DFT results

| compound | space group | functional | E_form [eV per atom] |
|---|---|---|---|
| Ni2AgAl3 | No. 123 | GGA-PBEsol | -0.48 |